DFT results

ordered ZnS₀.₇₅Se₀.₂₅ [P3m1] | WC | theoretical band gap 1.5 eV
Ba₂HgCoO₄ [P4/mmm] | PBEsol | density 7.108 g/cm³ | mean distance to the nearest neighbour 2.149 Å | lattice constant a 3.756 Å | lattice constant c 9.905 Å | mean distance from the Co site to its 4 nearest neighbours 1.878 Å
BaK₂S₂ [P-3m1] | PBEsol | shear modulus (Hill average) 14.00 GPa | Young's modulus (Hill average) 36.07 GPa | elastic constant C11 49.30 GPa | elastic constant C12 20.74 GPa | elastic constant C13 21.04 GPa
RuPdNi₂Ge₄ [Pm], under biaxial strain of +2.25% in the (100) plane, other dimensions fixed | PBE | density of states within about 0.2 eV of the Fermi level 0.421 states/eV per atom | energy relative to the unstrained cell 12.09 meV/atom | mean in-plane stress, positive in tension 5.608 GPa